DFT results

Compound  Space group  Case  Functional  Remark  Electron effective mass m* [m0]
trigonal W3MoS7Te  P3m1  -  SOGGA  -  0.41
hexagonal WSSe  P-6m2  -0.5% biaxial strain in the (0001) plane  GLLB-SC  -  0.42
MgGeAs2  I-42d  +2.4% biaxial strain in the (100) plane, other dimensions held  GLLB-SC  -  0.09
triclinic CsGeTaS5  P-1  +3.6% biaxial strain in the (001) plane  r²SCAN  doubtful  0.59
Si3GeS8  I-42m  -  r²SCAN+D3(BJ)  -  0.58
triclinic C18H10Cl2O2S2  P-1  -  mBJ  doubtful  7.13
orthorhombic Cd3MgS2Te2  Pmm2  -1.6% biaxial strain in the (100) plane  BLYP+D3  -  0.12
tetragonal KLaZrSnO6  I-4  -1% biaxial strain in the (110) plane  r²SCAN  doubtful  0.94
monoclinic C6H3F3  C2/c  at 1.5 GPa  HSE12  -  2.49
chalcopyrite ZnGeAs2  I-42d  at 2 GPa  GGA-PBEsol  -  0.02
monoclinic Si2H7NS  Cc  +1.5% biaxial strain in the (001) plane, other dimensions held  TASK  -  0.85
C6H6In2F2O4  P-1  at 1 GPa  r²SCAN+D3(BJ)  -  0.93